When the reaction C6H4N3* + H* → benzotriazole at a full inhibitor layer of benzotriazole (bound by benzotriazole + OH* → C6H4N3* + H2O; 2.1 per nm²) on amorphous SiO2 surface with an OH density of 4.1 nm⁻² (1.45 nm² supercell) is calculated with r²SCAN+rVV10 (remark: one patch of a glass that a learned potential made; the slab has a lower form), the product-state length of the newly formed O–Si bond is 1.67 angstrom.